DFT results

| Compound | Case | Functional | Remark | Result |
|---|---|---|---|---|
| N2O* → NO* + N* step on an Ir(111) slab with 2.5 Me-amd per nm² already adsorbed | 1.61 nm² cell, Me-amd: N,N'-dimethylacetamidinate | harmonic transition-state theory on optB88-vdW//rev-vdW-DF2 | the same calculation in rev-vdW-DF2 missed its lab check on clean surfaces' barriers; the barrier may be too high, as the path starts above the reactants' lowest state | log10 of the forward rate coefficient in s⁻¹ at 200 °C 4.8; log10 of the forward rate coefficient in s⁻¹ at 300 °C 6.2; log10 of the forward rate coefficient in s⁻¹ at 400 °C 7.2; log10 k_b (s⁻¹ per site, unit coverages) at 300 °C -2.4; log10 of the reactive sticking coefficient at 300 °C, neglecting site blocking by the layer -0.6 |
| reaction Ru(dmbd)(CO)2* → Ru(CO)2* + dmbd* on Al/Ru-terminated RuAl(110) | dmbd: 2,3-dimethylbutadiene | harmonic transition-state theory on rev-vdW-DF2 | this method missed its lab check on barriers; the saddle is mainly another motion than the bond's breaking | log10 of the forward rate coefficient in s⁻¹ at 200 °C 0.7; log10 of the forward rate coefficient in s⁻¹ at 300 °C 2.6; log10 of the forward rate coefficient in s⁻¹ at 400 °C 4.0; log10 k_b (s⁻¹ per site, unit coverages) at 300 °C 1.8 |
| reaction Me-amd* → CH3CNCH3* + CH3N* on Al-terminated NiAl(100) | Me-amd: N,N'-dimethylacetamidinate | harmonic transition-state theory on optB88-vdW//rev-vdW-DF2 | the same calculation in rev-vdW-DF2 missed its lab check on barriers | log10 of the forward rate coefficient in s⁻¹ at 200 °C 11.1; log10 of the forward rate coefficient in s⁻¹ at 300 °C 11.5; log10 of the forward rate coefficient in s⁻¹ at 400 °C 11.8; log10 k_b (s⁻¹ per site, unit coverages) at 300 °C 7.1 |
| surface reaction cyclo[CH(CH2CH3)CH2CH2CH2CH2]* → cyclo[C(CH2CH3)CH2CH2CH2CH2]* + H* over the Al-terminated (10-11) plane of Ni2Al3 | - | harmonic transition-state theory on RPBE//rev-vdW-DF2 | the reactant is unbound in this method, so this means little | log10 of the forward rate coefficient in s⁻¹ at 200 °C -5.9; log10 of the forward rate coefficient in s⁻¹ at 300 °C -2.7; log10 of the forward rate coefficient in s⁻¹ at 400 °C -0.5 |